Relaxed structures from a DFT study of Hf on Al's site next to Zr on Al's site in AlN (P63mc)

They can include metastable forms and reference structures, such as a clean host or a free molecule. Learned potentials proposed many of the starting structures, and made any amorphous part.

A periodic cell (Al148HfN150Zr, charge +1, net moment 1 μB), relaxed in r2SCAN:
300
Lattice="15.5355 0 0 -7.7677 13.4541 0 0 0 14.9367" pbc="T T T"
Al -0.028 1.802 0.002
Al 9.407 1.803 -0.001
Al 12.446 1.8 0.003
Al -1.561 4.489 0
Al 1.532 4.504 0.002
Al 4.63 4.535 -0.001
Al 7.788 4.534 0.002
Al 10.88 4.491 0.001
Al -3.11 7.17 0
Al 0.005 7.154 0.003
Al 3.098 7.186 0.001
Al 6.21 7.185 -0.001
Al 9.319 7.174 0.003
Al -4.701 9.823 -0.001
Al 1.568 9.853 0
Al 4.661 9.866 -0.001
Al 0.061 12.528 0.008
Al 3.127 12.554 0.001
Al 6.197 12.559 0.001
N 0 1.796 1.903
N 3.114 1.789 1.896
N 9.323 1.791 1.899
N 12.431 1.798 1.903
N -1.556 4.486 1.9
N 1.552 4.483 1.903
N 4.66 4.487 1.902
N 7.769 4.49 1.902
N 10.873 4.485 1.9
N -3.108 7.178 1.9
N -0.001 7.171 1.903
N 3.103 7.175 1.901
N 6.213 7.175 1.901
N 9.322 7.175 1.903
N -4.665 9.864 1.901
N -1.55 9.867 1.898
N 1.554 9.862 1.903
N 4.66 9.867 1.9
N 7.767 9.867 1.9
N -6.217 12.556 1.903
N 0.011 12.551 1.918
N 3.112 12.559 1.904
N 6.211 12.56 1.902
N 6.226 1.81 2.028
N -3.112 12.537 2.053
Al 1.547 0.896 2.499
Al 10.886 0.896 2.497
Al 13.981 0.898 2.495
Al -0.004 3.59 2.493
Al 3.104 3.593 2.499
Al 6.217 3.635 2.542
Al 9.323 3.591 2.497
Al 12.428 3.59 2.492
Al -1.556 6.278 2.492
Al 1.553 6.278 2.495
Al 4.657 6.287 2.494
Al 7.768 6.288 2.497
Al 10.875 6.279 2.493
Al -3.109 8.967 2.496
Al 0.007 8.96 2.497
Al 3.11 8.967 2.493
Al 6.212 8.97 2.491
Al 9.313 8.964 2.496
Al -4.702 11.634 2.547
Al 1.572 11.65 2.502
Al 4.663 11.658 2.493
Al 7.757 11.659 2.494
Al 4.645 0.906 2.574
Al 7.804 0.878 2.552
Al -1.516 11.636 2.56
N 1.556 0.897 4.398
N 4.655 0.903 4.445
N 7.777 0.891 4.431
N 10.876 0.898 4.394
N 13.982 0.897 4.391
N -0.002 3.589 4.389
N 3.108 3.586 4.397
N 6.215 3.6 4.423
N 9.319 3.587 4.395
N 12.427 3.589 4.389
N -1.555 6.279 4.389
N 1.554 6.278 4.391
N 4.66 6.279 4.392
N 7.768 6.279 4.393
N 10.874 6.279 4.39
N -3.107 8.972 4.395
N 0 8.967 4.393
N 3.108 8.968 4.39
N 6.214 8.969 4.389
N 9.32 8.969 4.393
N -4.673 11.652 4.427
N -1.541 11.653 4.436
N 1.558 11.658 4.4
N 4.662 11.659 4.39
N 7.766 11.66 4.392
Al -0.004 1.797 4.98
Al 3.097 1.8 5.01
Al 6.219 1.801 5.006
Al 9.333 1.798 5
Al 12.431 1.796 4.981
Al -1.555 4.486 4.98
Al 1.549 4.486 4.98
Al 4.655 4.493 4.997
Al 7.774 4.493 4.998
Al 10.877 4.487 4.981
Al -3.108 7.173 4.98
Al -0.001 7.171 4.981
Al 3.106 7.177 4.981
Al 6.213 7.178 4.982
Al 9.321 7.175 4.983
Al -4.665 9.856 4.999
Al -1.551 9.853 5.002
Al 1.557 9.861 4.983
Al 4.661 9.866 4.98
Al 7.765 9.866 4.982
Al -3.111 12.55 5.003
Al -6.225 12.557 4.998
Al 0.014 12.55 5.017
Al 3.113 12.557 4.983
Al 6.212 12.557 4.981
N -0.004 1.796 6.875
N 3.105 1.795 6.904
N 6.215 1.795 6.904
N 9.326 1.797 6.893
N 12.429 1.796 6.877
N -1.555 4.485 6.877
N 1.55 4.486 6.875
N 4.66 4.488 6.89
N 7.769 4.487 6.892
N 10.876 4.486 6.877
N -3.108 7.173 6.877
N -0.001 7.173 6.877
N 3.106 7.175 6.878
N 6.214 7.176 6.879
N 9.321 7.175 6.88
N -4.662 9.863 6.893
N -1.553 9.86 6.895
N 1.555 9.863 6.878
N 4.661 9.866 6.878
N 7.766 9.866 6.879
N -6.218 12.556 6.891
N -3.108 12.555 6.902
N 0.004 12.555 6.908
N 3.111 12.557 6.878
N 6.213 12.558 6.878
Al 1.542 0.897 7.469
Al 4.661 0.896 7.487
Al 7.773 0.901 7.48
Al 10.883 0.895 7.469
Al 13.981 0.897 7.466
Al -0.003 3.589 7.466
Al 3.101 3.597 7.469
Al 6.214 3.593 7.479
Al 9.327 3.593 7.472
Al 12.429 3.589 7.467
Al -1.555 6.277 7.467
Al 1.553 6.279 7.466
Al 4.66 6.285 7.471
Al 7.767 6.284 7.471
Al 10.875 6.279 7.468
Al -3.11 8.961 7.472
Al 0.006 8.963 7.469
Al 3.11 8.968 7.469
Al 6.213 8.97 7.469
Al 9.316 8.967 7.471
Al -4.665 11.657 7.478
Al -1.554 11.654 7.479
Al 1.565 11.653 7.47
Al 4.663 11.658 7.468
Al 7.761 11.657 7.47
N 1.539 0.897 9.358
N 4.661 0.895 9.404
N 7.774 0.901 9.381
N 10.883 0.894 9.364
N 13.98 0.896 9.363
N -0.004 3.59 9.364
N 3.101 3.6 9.359
N 6.213 3.591 9.383
N 9.325 3.594 9.366
N 12.428 3.589 9.366
N -1.555 6.278 9.366
N 1.553 6.28 9.364
N 4.66 6.284 9.368
N 7.766 6.283 9.368
N 10.874 6.279 9.367
N -3.111 8.962 9.366
N 0.008 8.963 9.364
N 3.11 8.968 9.367
N 6.213 8.969 9.368
N 9.315 8.968 9.367
N -4.664 11.659 9.383
N -1.554 11.653 9.383
N 1.566 11.653 9.362
N 4.662 11.658 9.366
N 7.761 11.657 9.366
Al 3.08 1.809 9.925
Al 9.341 1.802 9.941
Al 4.651 4.494 9.948
Al 7.775 4.493 9.95
Al -1.551 9.844 9.94
Al -4.665 9.854 9.949
Al 0.017 12.548 9.929
Al -6.228 12.561 9.946
Al -0.01 1.798 9.953
Al 6.225 1.801 9.961
Al 12.432 1.796 9.953
Al -1.556 4.486 9.955
Al 1.545 4.49 9.953
Al 10.879 4.488 9.957
Al -3.108 7.17 9.958
Al 0 7.17 9.953
Al 3.105 7.177 9.955
Al 6.213 7.178 9.957
Al 9.321 7.175 9.955
Al 1.559 9.861 9.955
Al 4.661 9.866 9.956
Al 7.764 9.866 9.957
Al -3.109 12.543 9.964
Al 3.114 12.555 9.955
Al 6.211 12.558 9.955
N 3.06 1.82 11.808
N 9.351 1.806 11.835
N 4.645 4.493 11.847
N 7.778 4.494 11.848
N -4.665 9.85 11.845
N -1.548 9.832 11.833
N 0.027 12.544 11.818
N -6.233 12.567 11.842
N -0.014 1.801 11.852
N 6.231 1.799 11.894
N 12.434 1.799 11.851
N -1.558 4.487 11.855
N 1.541 4.492 11.852
N 10.877 4.488 11.858
N -3.109 7.172 11.858
N -0.001 7.167 11.851
N 3.102 7.177 11.854
N 6.212 7.176 11.858
N 9.321 7.174 11.853
N 1.556 9.861 11.856
N 4.66 9.866 11.856
N 7.765 9.867 11.858
N -3.103 12.538 11.902
N 3.113 12.558 11.855
N 6.209 12.561 11.853
Al 4.607 0.928 12.325
Al 1.531 0.903 12.433
Al 7.827 0.876 12.372
Al 10.894 0.897 12.44
Al 13.978 0.898 12.443
Al -0.008 3.592 12.443
Al 3.09 3.602 12.433
Al 6.213 3.635 12.409
Al 9.328 3.593 12.438
Al 12.429 3.59 12.444
Al -1.555 6.277 12.444
Al 1.551 6.28 12.443
Al 4.654 6.289 12.444
Al 7.769 6.288 12.443
Al 10.873 6.28 12.445
Al -3.109 8.962 12.437
Al 0.011 8.952 12.439
Al 3.11 8.968 12.446
Al 6.211 8.97 12.447
Al 9.312 8.962 12.442
Al -4.71 11.636 12.408
Al -1.5 11.618 12.368
Al 1.573 11.65 12.447
Al 4.663 11.658 12.446
Al 7.753 11.66 12.444
N 4.474 1.018 14.187
N 7.944 0.835 14.265
N 1.506 0.898 14.341
N 10.919 0.893 14.343
N 13.977 0.897 14.345
N -0.01 3.593 14.347
N 3.082 3.627 14.341
N 9.32 3.592 14.348
N 12.426 3.591 14.347
N 6.208 3.726 14.307
N -1.557 6.28 14.347
N 1.553 6.281 14.345
N 4.648 6.308 14.345
N 7.772 6.301 14.344
N 10.872 6.281 14.348
N 0.03 8.928 14.342
N 9.299 8.949 14.343
N -3.112 8.973 14.348
N 3.113 8.968 14.345
N 6.209 8.97 14.346
N -1.385 11.528 14.256
N -4.812 11.589 14.296
N 1.595 11.639 14.349
N 4.662 11.655 14.345
N 7.728 11.656 14.344
Hf 6.244 1.74 14.91
Al 2.999 1.855 14.93
Al -1.512 9.783 14.934
Al 7.755 9.864 14.934
Zr -3.034 12.538 14.914
Al -6.281 12.556 14.934

A periodic cell (Al148HfN150Zr, net moment 2 μB), relaxed in r2SCAN:
300
Lattice="15.5355 0 0 -7.7677 13.4541 0 0 0 14.9367" pbc="T T T"
Al 6.214 1.795 0.001
Al 9.32 1.794 0.001
Al 6.213 7.178 0.002
Al 9.316 7.188 0.005
Al 4.662 9.865 0.002
Al 7.768 9.867 0.001
Al 6.222 12.547 0.005
Al -3.106 12.559 -0.001
Al 0 12.558 0.001
N 12.433 1.61 1.854
N 0.013 1.763 1.87
N 3.114 1.793 1.898
N 6.215 1.795 1.902
N 9.327 1.798 1.908
N 1.62 4.494 1.869
N 4.67 4.49 1.892
N 7.73 4.494 1.894
N -1.339 4.61 1.862
N 10.717 4.582 1.854
N -3.128 7.203 1.87
N 0.04 7.23 1.869
N 3.115 7.181 1.898
N 6.211 7.181 1.901
N 9.304 7.205 1.906
N -4.666 9.876 1.895
N -1.552 9.874 1.898
N 1.563 9.873 1.891
N 4.663 9.863 1.901
N 7.766 9.866 1.9
N -6.21 12.549 1.895
N 3.095 12.521 1.893
N 6.23 12.529 1.905
N -3.106 12.559 1.899
N 0.001 12.559 1.902
Al 0.11 3.55 2.448
Hf 12.436 3.593 2.411
Al -1.532 6.394 2.448
Al 10.847 0.834 2.505
Al 1.57 0.882 2.486
Al 4.665 0.895 2.491
Al 7.764 0.896 2.495
Al 14.014 0.857 2.509
Al 3.137 3.588 2.49
Al 6.201 3.588 2.493
Al 9.252 3.596 2.505
Al 1.559 6.282 2.475
Al 4.662 6.28 2.487
Al 7.761 6.286 2.491
Al 10.856 6.328 2.509
Al -3.113 8.992 2.486
Al 0.014 8.997 2.49
Al 3.108 8.971 2.487
Al 6.214 8.97 2.49
Al 9.316 8.985 2.494
Al 1.547 11.65 2.493
Al 7.778 11.649 2.494
Al -4.658 11.663 2.49
Al -1.554 11.666 2.491
Al 4.663 11.652 2.491
N 0.229 3.475 4.327
N -1.537 6.535 4.327
N 10.826 0.824 4.396
N 1.58 0.857 4.386
N 4.664 0.892 4.39
N 7.757 0.892 4.393
N 13.979 0.889 4.412
N 3.158 3.583 4.389
N 6.201 3.584 4.392
N 9.233 3.584 4.396
N 1.554 6.28 4.385
N 4.662 6.28 4.391
N 7.76 6.283 4.396
N 10.866 6.281 4.412
N -3.129 9.014 4.386
N 0.021 9.018 4.389
N 3.109 8.971 4.391
N 6.214 8.97 4.391
N 9.317 8.975 4.396
N -4.66 11.662 4.389
N -1.557 11.667 4.389
N 1.543 11.652 4.392
N 4.659 11.653 4.396
N 7.77 11.655 4.396
N 12.107 3.403 4.479
Zr -1.596 4.461 4.657
Al 0.041 1.745 4.987
Al 12.362 1.686 5.036
Al 3.115 1.789 4.976
Al 6.21 1.793 4.982
Al 9.308 1.787 4.986
Al 1.628 4.483 4.989
Al 4.674 4.489 4.988
Al 7.724 4.491 4.996
Al 10.748 4.483 5.036
Al -3.13 7.237 4.987
Al 0.035 7.242 4.989
Al 3.111 7.179 4.977
Al 6.21 7.181 4.982
Al 9.307 7.186 4.992
Al -4.673 9.882 4.986
Al -1.555 9.877 4.976
Al 1.563 9.877 4.988
Al 4.662 9.861 4.982
Al 7.763 9.865 4.986
Al -6.207 12.54 4.986
Al 3.09 12.518 4.996
Al 6.215 12.541 4.992
Al -3.108 12.557 4.98
Al -0.004 12.555 4.982
N -0.001 1.783 6.885
N 3.105 1.792 6.878
N 6.21 1.794 6.883
N 9.316 1.792 6.891
N 12.414 1.755 6.922
N -1.58 4.471 6.913
N 1.556 4.485 6.885
N 4.658 4.487 6.887
N 7.751 4.487 6.895
N 10.833 4.493 6.922
N -3.117 7.181 6.885
N 0.001 7.179 6.885
N 3.105 7.175 6.878
N 6.209 7.177 6.882
N 9.311 7.18 6.89
N -4.666 9.869 6.885
N -1.557 9.867 6.878
N 1.553 9.864 6.887
N 4.659 9.862 6.882
N 7.763 9.865 6.884
N 3.1 12.542 6.895
N 6.212 12.548 6.89
N -6.216 12.552 6.885
N -3.11 12.556 6.88
N -0.003 12.555 6.883
Al 1.555 0.893 7.473
Al 4.658 0.895 7.469
Al 7.76 0.894 7.472
Al 10.858 0.88 7.497
Al 13.981 0.887 7.486
Al -0.015 3.588 7.461
Al 3.106 3.585 7.473
Al 6.204 3.585 7.479
Al 9.297 3.583 7.497
Al 12.407 3.576 7.461
Al -1.562 6.267 7.461
Al 1.552 6.278 7.47
Al 4.657 6.28 7.472
Al 7.759 6.281 7.478
Al 10.865 6.284 7.486
Al -3.11 8.974 7.473
Al -0.004 8.971 7.473
Al 3.106 8.967 7.472
Al 6.211 8.968 7.473
Al 9.317 8.973 7.475
Al -4.661 11.661 7.474
Al -1.557 11.66 7.469
Al 1.545 11.654 7.479
Al 4.658 11.653 7.478
Al 7.767 11.656 7.475
N 1.555 0.894 9.37
N 4.659 0.895 9.368
N 7.762 0.894 9.371
N 10.866 0.89 9.393
N 13.98 0.894 9.385
N -0.002 3.585 9.371
N 3.107 3.585 9.37
N 6.209 3.585 9.376
N 9.31 3.584 9.393
N 12.413 3.58 9.378
N -1.557 6.28 9.371
N 1.553 6.279 9.368
N 4.659 6.28 9.37
N 7.762 6.28 9.375
N 10.87 6.28 9.385
N -3.11 8.973 9.37
N -0.003 8.972 9.37
N 3.106 8.969 9.37
N 6.212 8.969 9.372
N 9.318 8.971 9.372
N -4.661 11.661 9.371
N -1.556 11.661 9.368
N 1.548 11.658 9.376
N 4.658 11.657 9.375
N 7.767 11.658 9.372
Al -1.564 4.48 9.948
Al 0.002 1.793 9.956
Al 3.107 1.792 9.956
Al 6.21 1.792 9.961
Al 9.311 1.789 9.968
Al 12.423 1.795 9.969
Al 1.552 4.484 9.951
Al 4.657 4.486 9.958
Al 7.758 4.487 9.965
Al 10.872 4.481 9.969
Al -3.108 7.179 9.955
Al -0.002 7.176 9.951
Al 3.106 7.176 9.957
Al 6.21 7.177 9.962
Al 9.315 7.179 9.961
Al -4.663 9.868 9.958
Al -1.556 9.869 9.956
Al 1.552 9.864 9.958
Al 4.659 9.864 9.962
Al 7.765 9.866 9.961
Al 3.104 12.549 9.965
Al -6.215 12.555 9.958
Al -3.108 12.557 9.958
Al -0.005 12.556 9.961
Al 6.213 12.552 9.961
N 1.558 4.487 11.849
N 0.004 7.18 11.849
N 0.005 1.79 11.853
N 3.11 1.792 11.853
N 6.213 1.793 11.859
N 9.315 1.791 11.863
N 12.427 1.8 11.883
N -1.558 4.483 11.869
N 4.662 4.488 11.855
N 7.763 4.489 11.861
N 10.879 4.482 11.883
N -3.108 7.183 11.853
N 3.109 7.178 11.854
N 6.213 7.177 11.86
N 9.315 7.18 11.856
N -4.663 9.869 11.856
N -1.554 9.871 11.853
N 1.556 9.867 11.855
N 4.661 9.865 11.86
N 7.766 9.866 11.859
N -6.214 12.555 11.856
N -3.107 12.558 11.857
N -0.002 12.558 11.859
N 3.107 12.552 11.861
N 6.214 12.551 11.856
Al 1.56 0.894 12.441
Al 4.661 0.897 12.448
Al 10.866 0.891 12.442
Al 13.99 0.889 12.434
Al 0.01 3.585 12.43
Al 3.111 3.586 12.438
Al 6.211 3.588 12.446
Al 9.311 3.584 12.442
Al -1.552 6.29 12.43
Al 1.556 6.281 12.436
Al 4.66 6.28 12.446
Al 7.765 6.282 12.45
Al 10.871 6.291 12.434
Al -3.107 8.978 12.441
Al 0 8.975 12.438
Al 3.107 8.97 12.446
Al 6.213 8.97 12.45
Al 9.319 8.972 12.447
Al -4.66 11.661 12.445
Al -1.554 11.662 12.448
Al 1.551 11.659 12.446
Al 7.769 11.658 12.447
Al 7.763 0.895 12.452
Al 12.433 3.591 12.479
Al 4.662 11.658 12.45
N 1.565 0.891 14.337
N 4.664 0.896 14.346
N 10.862 0.887 14.336
N 13.996 0.882 14.326
N 0.027 3.58 14.326
N 3.121 3.583 14.332
N 6.212 3.586 14.342
N 9.306 3.583 14.336
N -1.548 6.307 14.326
N 1.56 6.283 14.332
N 4.663 6.28 14.345
N 7.768 6.282 14.35
N 10.868 6.3 14.326
N -3.107 8.984 14.337
N 0.002 8.985 14.332
N 3.109 8.972 14.345
N 6.215 8.971 14.348
N 9.321 8.976 14.344
N -4.658 11.663 14.343
N -1.553 11.665 14.346
N 1.55 11.661 14.342
N 4.663 11.66 14.35
N 7.772 11.658 14.344
N 7.767 0.897 14.352
N 12.442 3.596 14.448
Al 12.433 1.735 14.902
Al 0.011 1.781 14.913
Al 3.113 1.794 14.932
Al -1.48 4.528 14.908
Al 1.581 4.49 14.918
Al 4.665 4.486 14.932
Al 7.755 4.488 14.935
Al 10.826 4.52 14.902
Al -3.114 7.192 14.913
Al 0.017 7.198 14.918
Al 3.111 7.179 14.935
Al -4.662 9.873 14.933
Al -1.551 9.872 14.932
Al 1.556 9.87 14.932
Al 3.103 12.546 14.935
Al -6.21 12.554 14.933

A periodic cell (Al148HfN150Zr, charge -1, net moment 1 μB), relaxed in r2SCAN:
300
Lattice="15.5355 0 0 -7.7677 13.4541 0 0 0 14.9367" pbc="T T T"
Al -0.008 1.791 0.008
Al 3.097 1.795 0.003
Al 9.28 1.823 0.027
Al 12.439 1.851 0.02
Al -1.552 4.495 0.006
Al 1.549 4.477 0.003
Al 4.653 4.482 0.002
Al 7.753 4.496 0.006
Al 10.868 4.49 0.002
Al -0.015 7.151 0.004
Al 6.216 7.159 0.006
Al 9.319 7.175 0.001
Al 4.665 9.817 0.027
Al 7.768 9.859 0.002
Al 6.268 12.54 0.02
Al -6.206 12.555 0.006
Al -3.137 12.558 0.004
N 1.553 9.568 1.831
N -0.259 12.707 1.831
N 0.003 1.796 1.906
N 3.098 1.798 1.901
N 6.179 1.845 1.897
N 9.317 1.814 1.93
N 12.472 1.876 1.909
N -1.547 4.495 1.905
N 1.552 4.476 1.901
N 4.655 4.483 1.901
N 7.762 4.495 1.908
N 10.873 4.498 1.908
N -0.025 7.125 1.902
N 3.133 7.121 1.897
N -3.11 7.177 1.902
N 6.219 7.167 1.908
N 9.321 7.176 1.903
N -4.662 9.865 1.902
N -1.55 9.869 1.896
N 4.675 9.854 1.93
N 7.777 9.86 1.907
N -6.203 12.559 1.905
N -3.165 12.562 1.902
N 6.306 12.556 1.909
Zr 1.573 11.673 2.043
N 3.442 12.752 1.988
Al 1.551 0.897 2.492
Al 4.653 0.901 2.485
Al 13.979 0.896 2.494
Al 7.724 0.953 2.5
Al 10.934 0.988 2.539
Al -0.002 3.587 2.492
Al 3.104 3.587 2.49
Al 6.204 3.608 2.498
Al 9.318 3.606 2.504
Al 12.44 3.627 2.507
Al -1.564 6.27 2.5
Al 1.553 6.271 2.485
Al 4.672 6.261 2.498
Al 7.771 6.282 2.497
Al 10.873 6.287 2.493
Al -0.023 8.911 2.499
Al 3.133 8.905 2.5
Al -3.105 8.972 2.485
Al 6.227 8.959 2.504
Al 9.327 8.965 2.493
Al -4.675 11.657 2.5
Al -1.617 11.671 2.499
Al 4.768 11.668 2.539
Al 7.807 11.652 2.507
N 1.554 0.897 4.394
N 4.658 0.9 4.389
N 7.763 0.914 4.399
N 10.885 0.942 4.432
N 13.984 0.899 4.402
N -0.001 3.59 4.394
N 3.107 3.589 4.391
N 6.212 3.596 4.398
N 9.32 3.603 4.404
N 12.433 3.606 4.407
N -1.556 6.281 4.399
N 1.554 6.276 4.389
N 4.666 6.274 4.398
N 7.771 6.282 4.396
N 10.875 6.285 4.394
N -3.106 8.971 4.388
N -0.004 8.962 4.396
N 3.119 8.958 4.399
N 6.226 8.962 4.404
N 9.326 8.968 4.394
N 4.703 11.648 4.432
N -4.661 11.658 4.399
N -1.563 11.662 4.396
N 1.573 11.673 4.422
N 7.784 11.657 4.407
Al 3.114 12.562 4.937
Al 0.001 1.796 4.98
Al 3.106 1.795 4.978
Al 6.21 1.798 4.982
Al 9.32 1.803 4.991
Al 12.438 1.809 5.002
Al -1.549 4.491 4.989
Al 1.553 4.485 4.978
Al 4.658 4.484 4.985
Al 7.766 4.49 4.986
Al 10.876 4.493 4.988
Al -3.107 7.18 4.981
Al 0.003 7.176 4.981
Al 3.108 7.172 4.982
Al 6.217 7.173 4.986
Al 9.323 7.178 4.984
Al -4.657 9.866 4.981
Al -1.549 9.87 4.975
Al 1.559 9.892 4.952
Al 4.667 9.862 4.991
Al 7.775 9.864 4.988
Al -6.207 12.559 4.989
Al -3.107 12.561 4.981
Al 0.024 12.55 4.952
Al 6.231 12.56 5.002
N 0.003 1.797 6.881
N 3.104 1.796 6.878
N 6.207 1.799 6.88
N 9.32 1.8 6.893
N 12.436 1.803 6.9
N -1.551 4.487 6.887
N 1.553 4.483 6.878
N 4.657 4.484 6.882
N 7.765 4.489 6.883
N 10.875 4.491 6.886
N -3.109 7.177 6.881
N 0 7.172 6.879
N 3.107 7.169 6.88
N 6.215 7.173 6.883
N 9.322 7.177 6.884
N -4.661 9.866 6.881
N -1.556 9.866 6.875
N 1.555 9.863 6.874
N 4.665 9.864 6.893
N 7.772 9.865 6.886
N -6.211 12.56 6.887
N -3.111 12.561 6.879
N -0.003 12.562 6.874
N 3.123 12.567 6.875
N 6.225 12.561 6.9
Al 1.564 11.667 7.438
Al 1.553 0.899 7.471
Al 4.657 0.899 7.465
Al 7.763 0.897 7.458
Al 10.877 0.892 7.47
Al 13.987 0.901 7.475
Al 0.001 3.588 7.471
Al 3.105 3.587 7.469
Al 6.212 3.59 7.468
Al 9.32 3.593 7.469
Al 12.428 3.595 7.474
Al -1.554 6.281 7.468
Al 1.553 6.276 7.465
Al 4.661 6.277 7.468
Al 7.768 6.28 7.473
Al 10.875 6.282 7.473
Al -3.106 8.971 7.467
Al 0.003 8.971 7.454
Al 3.104 8.967 7.458
Al 6.217 8.967 7.469
Al 9.323 8.969 7.473
Al -4.659 11.66 7.468
Al -1.551 11.663 7.454
Al 4.657 11.666 7.47
Al 7.773 11.658 7.474
N 1.55 0.898 9.369
N 4.653 0.899 9.361
N 7.759 0.902 9.356
N 10.873 0.891 9.385
N 13.985 0.9 9.369
N -0.002 3.586 9.369
N 3.103 3.587 9.367
N 6.211 3.592 9.365
N 9.319 3.597 9.364
N 12.425 3.593 9.37
N -1.559 6.278 9.364
N 1.551 6.272 9.361
N 4.662 6.276 9.365
N 7.768 6.28 9.37
N 10.873 6.28 9.372
N -3.112 8.968 9.364
N -0.006 8.965 9.354
N 3.106 8.96 9.356
N 6.22 8.965 9.364
N 9.321 8.968 9.372
N -4.665 11.658 9.364
N -1.561 11.659 9.354
N 1.556 11.662 9.365
N 4.653 11.663 9.385
N 7.77 11.656 9.37
Al 6.205 1.797 9.947
Al 9.311 1.801 9.939
Al -0.002 7.172 9.946
Al 3.104 7.168 9.947
Al -1.556 9.866 9.944
Al 1.551 9.859 9.934
Al 4.661 9.855 9.939
Al -3.112 12.558 9.946
Al -0.009 12.56 9.934
Al -0.002 1.794 9.964
Al 3.103 1.794 9.959
Al 12.431 1.798 9.95
Al -1.555 4.486 9.957
Al 1.55 4.483 9.959
Al 4.657 4.484 9.956
Al 7.765 4.486 9.958
Al 10.87 4.487 9.962
Al -3.109 7.177 9.958
Al 6.213 7.174 9.958
Al 9.32 7.176 9.962
Al -4.661 9.866 9.958
Al 7.766 9.863 9.962
Al -6.215 12.557 9.957
Al 3.097 12.553 9.989
Al 6.218 12.559 9.95
N 6.195 1.802 11.841
N 9.302 1.812 11.827
N 12.437 1.804 11.842
N -0.005 7.159 11.839
N 3.104 7.157 11.841
N 1.548 9.837 11.826
N 4.666 9.843 11.827
N -1.561 9.863 11.839
N -3.124 12.563 11.839
N -0.029 12.568 11.826
N 6.227 12.561 11.842
N -0.006 1.792 11.863
N 3.098 1.794 11.857
N -1.554 4.484 11.852
N 1.548 4.478 11.857
N 4.653 4.481 11.852
N 7.76 4.488 11.854
N 10.868 4.485 11.861
N -3.111 7.175 11.856
N 6.212 7.169 11.854
N 9.318 7.175 11.86
N -4.664 9.865 11.856
N 7.764 9.862 11.861
N -6.216 12.559 11.852
N 3.089 12.548 11.953
Al 1.548 0.895 12.45
Al 4.653 0.897 12.443
Al 7.754 0.911 12.419
Al 10.864 0.955 12.42
Al -0.006 3.586 12.45
Al 3.102 3.586 12.447
Al 6.207 3.59 12.444
Al 12.428 3.596 12.448
Al -1.557 6.275 12.444
Al 1.548 6.273 12.443
Al 4.658 6.273 12.444
Al -3.109 8.969 12.449
Al -0.014 8.95 12.429
Al 3.112 8.953 12.419
Al 1.474 11.615 12.436
Al 4.705 11.623 12.42
Al -4.666 11.66 12.444
Al -1.578 11.659 12.429
Al 7.774 11.657 12.448
Al 13.974 0.893 12.452
Al 9.31 3.593 12.456
Al 7.764 6.277 12.45
Al 10.872 6.279 12.452
Al 6.212 8.958 12.456
Al 9.32 8.968 12.452
N 1.546 0.896 14.35
N 4.646 0.9 14.345
N 7.741 0.938 14.302
N 10.856 1.112 14.293
N -0.006 3.583 14.35
N 3.101 3.585 14.346
N 6.203 3.599 14.341
N 12.438 3.626 14.341
N -1.564 6.271 14.339
N 1.548 6.266 14.345
N 4.664 6.265 14.341
N 7.767 6.279 14.348
N 10.871 6.284 14.349
N -0.041 8.907 14.311
N 3.128 8.927 14.302
N -3.112 8.968 14.346
N 9.323 8.965 14.349
N 1.303 11.516 14.302
N 4.837 11.538 14.293
N -4.674 11.656 14.339
N -1.629 11.658 14.311
N 7.805 11.651 14.341
N 13.967 0.889 14.356
N 9.297 3.619 14.355
N 6.228 8.934 14.355
Hf 3.103 12.556 14.83
Al 6.195 1.809 14.934
Al -3.108 7.177 14.935
Al 3.109 7.153 14.934
Al 1.537 9.754 14.899
Al -4.66 9.867 14.935
Al -1.544 9.873 14.923
Al -0.106 12.601 14.899
